We ran r2SCAN+rVV10 on ZnZrNI₃ (#59) and found that its density is 5.16 g/cm³, its energy above competing phases is 21 meV/atom and its cohesive energy is 3.93 eV/atom. We ran r²SCAN on CaMgPH (#129) and found that its density is 2.29 g/cm³, its energy above competing phases is 71 meV/atom and its cohesive energy is 3.28 eV/atom. When KTi₂OTe₂ (#123) is calculated with r²SCAN, the density is 4.71 g/cm³, the cohesive energy is 4.61 eV/atom and the states at Fermi level is 0.131 per eV per atom. When Li₄MgP₂ (#25) is calculated with r²SCAN, the density is 1.76 g/cm³, the energy above competing phases is 47 meV/atom and the cohesive energy is 2.91 eV/atom. When As4O6 (Fd-3m) is measured, the density is 3.87 g/cm³ (arsenolite, 298 K, X-ray density) and the cohesive energy is 4.1007 eV per atom (arsenolite, 0 K). When cubic As₄O₆ is calculated with r²SCAN, the density is 3.72 g/cm³, the energy above competing phases is -114 meV/atom and the cohesive energy is 4.11 eV/atom. We ran r2SCAN+rVV10 on Sr₃Cd₆Sb₄P₂ (#12) and found that its density is 5.88 g/cm³ and its cohesive energy is 2.79 eV/atom. We ran r2SCAN+rVV10 on K₂Hf₃Se₃S₃ (#8) and found that its density is 5.75 g/cm³, its energy above competing phases is 6 meV/atom, its cohesive energy is 5.24 eV/atom and its states at Fermi level is 0.33 per eV per atom. We ran r2SCAN+rVV10 on BaCd₃O₄ (#121) and found that its density is 6.93 g/cm³, its energy above competing phases is 109 meV/atom and its cohesive energy is 3.81 eV/atom. We ran r²SCAN on La₃Pd₄Si₄ (#71) and found that its density is 7.02 g/cm³, its energy above competing phases is 0 meV/atom, its cohesive energy is 5.25 eV/atom and its states at Fermi level is 0.68 per eV per atom. We ran r²SCAN on KBaHg₂Sn₂ (#164) and found that its density is 6.57 g/cm³, its energy above competing phases is 62 meV/atom, its cohesive energy is 2.17 eV/atom and its states at Fermi level is 0.53 per eV per atom. Experiment gives IrP3 (Im-3) a density of 7.36 g/cm³ (skutterudite, 298 K, X-ray density). When skutterudite IrP₃ is calculated with r²SCAN, the density is 7.28 g/cm³, the energy above competing phases is -125 meV/atom and the cohesive energy is 5.07 eV/atom. We ran r2SCAN+rVV10 on CsHg₂InF₆ (#82) and found that its density is 5.65 g/cm³, its energy above competing phases is 221 meV/atom and its cohesive energy is 3.14 eV/atom. Experiment gives TaO2 (tetragonal, P42/mnm) a density of 10 g/cm³ (298 K). We ran r2SCAN+rVV10 on TaO₂ (#113) and found that its density is 10.12 g/cm³ and its cohesive energy is 7.54 eV/atom. We ran r²SCAN on Tc₃BeAlSi₄ (#44) and found that its density is 6.50 g/cm³, its energy above competing phases is -8 meV/atom and its cohesive energy is 5.56 eV/atom. When Ti₂ReIn (#225) is calculated with r²SCAN, the density is 9.91 g/cm³, the energy above competing phases is 141 meV/atom, the cohesive energy is 5.10 eV/atom and the states at Fermi level is 0.33 per eV per atom. When Li₃ICl₆ (#2) is calculated with r2SCAN+D4, the density is 2.41 g/cm³ and the energy above competing phases is 37 meV/atom. We ran r²SCAN on Ba₂RhH₆ (#225) and found that its density is 4.90 g/cm³, its energy above competing phases is -27 meV/atom, its cohesive energy is 3.26 eV/atom and its states at Fermi level is 0.16 per eV per atom. We ran r²SCAN on NbFeSb (#216) and found that its density is 8.64 g/cm³, its energy above competing phases is -19 meV/atom and its cohesive energy is 4.80 eV/atom. When MgGa₂Ge₂O₈ (#4) is calculated with r²SCAN, the density is 4.43 g/cm³ and the cohesive energy is 4.97 eV/atom. When Zr2O2SeS (P4mm) is calculated with r²SCAN, the density is 6.25 g/cm³, the energy above competing phases is 53 meV/atom and the cohesive energy is 6.42 eV/atom. In experiments on V3B4 (Immm), the density is 5.46 g/cm³ (X-ray). When V₃B₄ (#71) is calculated with r²SCAN, the density is 5.51 g/cm³, the cohesive energy is 6.42 eV/atom and the states at Fermi level is 0.38 per eV per atom. We ran r2SCAN+rVV10 on LiNbO3-type ZnSnO₃ and found that its density is 6.90 g/cm³, its energy above competing phases is 22 meV/atom and its cohesive energy is 4.52 eV/atom. When Li3BN2 (α, tetragonal, P42212) is measured, the density is 1.747 g/cm³ (calculated from X-ray cell). When Li₃BN₂ (#12) is calculated with DFT-LDA, the density is 1.90 g/cm³. In experiments on SiP (Cmc21), the density is 2.4 g/cm³ (powder). We ran r2SCAN+rVV10 on orthorhombic SiP (#36) and found that its density is 2.36 g/cm³, its energy above competing phases is -43 meV/atom and its cohesive energy is 4.35 eV/atom.